DFT results

Task: estimate the r2SCAN+rVV10 result for one CO2 molecule in Si₃₂C₁₆O₄₈H₃₂ supercell representing OSG (SiCOH) with one CH₂ bridge per three oxygen bridges (deepest energy well in a single cell, centered 2.94 Å from the closest atom of the undisturbed matrix, with a closest contact of 2.75 Å between O and H) (remark: not checked against measurements; the glass is a bond-switching model).
Answer: incorporation energy E_inc (free-gas reference, negative means bound) -0.47 eV and ZPE term in the dissolution energy 0.02 eV

Task: estimate the DD-PBE0 on r2SCAN geometries result for Be interstitial in a-Si₃N₄ (q = +1, E_F = E_g/2 above the VBM, average of the lowest-energy sites of all cells) (remark: not checked against measurements; a learned potential made the glass; the guest binds to a flaw of the glass in some cells; charge or spin leaves the guest in some cells).
Answer: solution energy referenced to the isolated Be atom -4.12 eV

Q: What does PBEsol on r2SCAN geometries give for Ba interstitial in a-Si₃N₄ (q = +2, E_F = E_g/2 above the VBM, average of the lowest-energy sites of all cells) (remark: not checked against measurements; a learned potential made the glass; the guest binds to a flaw of the glass in some cells)?
A: The E_sol vs. bulk Ba is -0.98 eV and the solution energy referenced to the isolated Ba atom is -3.09 eV.

Task: estimate the PBEsol on r2SCAN geometries result for titanium replacing tantalum in tantalum mononitride (TaN) (P6̄m2) (remark: not checked against measurements).
Answer: dissolution energy of Ti with elemental bulk Ti and Ta as reference states -0.73 eV

Q: What does PBEsol on r2SCAN geometries give for magnesium replacing cobalt in cobalt disilicide (CoSi₂) (Fm3̄m) (chemical potentials bounded by the elemental phases or spontaneous vacancy formation, competing compounds not considered) (remark: not checked against measurements)?
A: The E_sol(Mg), Co-rich, μ_Mg = E_bulk(Mg) is 3.86 eV and the E_sol(Mg), Si-rich, μ_Mg = E_bulk(Mg) is 2.13 eV.

Task: estimate the optB86b-vdW on r2SCAN geometries result for gallium replacing nickel in nickel monosilicide (NiSi) (Pnma) (remark: not checked against measurements).
Answer: dissolution energy of Ga with elemental bulk Ga and Ni as reference states 2.68 eV

Task: estimate the r2SCAN+rVV10 result for one NH3 molecule in hydrogenated amorphous silicon, with 10% H (modelled as H12Si108) (at one cell's lowest site, centred 2.58 Å from the nearest atom of the undisturbed glass, closest contact H to H 1.88 Å) (remark: not checked against measurements; a learned potential made the glass; bonds of the glass change).
Answer: incorporation energy E_inc (free-gas reference, negative means bound) -1.16 eV and ZPE term in the dissolution energy 0.12 eV

Task: estimate the r2SCAN+rVV10 on rescaled r2SCAN geometries result for the V_Ti–O complex in titanium diboride (TiB₂) (P6/mmm) (O coordination: 2 B, incl. E_f(V_Ti) vs. elemental Ti, O source: O₂ gas) (remark: not checked against measurements).
Answer: energy of solution ΔE_sol (ZPE not included) 5.65 eV and dissolution energy with r2SCAN zero-point correction 5.70 eV

Task: estimate the RPBE on r2SCAN geometries result for Al on N's site in Ta4N3 (I4/mmm) (an ordered alloy, the lowest of the inequivalent sites, rich limits set by the pure elements or spontaneous vacancies, ignoring other compounds) (remark: not checked against measurements).
Answer: E_sol(Al), Ta-rich, μ_Al = E_bulk(Al) 5.47 eV and E_sol(Al), N-rich, μ_Al = E_bulk(Al) 5.59 eV

Q: What does r2SCAN+rVV10 on rescaled r2SCAN geometries give for F trapped at a vacancy of Si in Mo3Si (Pm-3n) (F next to 5 Mo, including the vacancy's formation, F taken from HF with release of H2, removed Si referred to the pure element) (remark: not checked against measurements)?
A: The energy of solution ΔE_sol (ZPE not included) is 5.35 eV and the dissolution energy with r2SCAN zero-point correction is 5.29 eV.

Q: What does r2SCAN meta-GGA give for molybdenum replacing tungsten in tungsten carbide (WC) (P6̄m2) (remark: not checked against measurements)?
A: The dissolution energy of Mo with elemental bulk Mo and W as reference states is 0.04 eV.

Task: estimate the PBEsol on r2SCAN geometries result for an extra Al atom in amorphous fluorosilicate glass (SiOF) with 7% F (charge state 0, averaged over the lowest-energy site in each cell) (remark: not checked against measurements; the glass is a bond-switching model).
Answer: E_sol vs. bulk Al 2.30 eV and solution energy referenced to the isolated Al atom -1.51 eV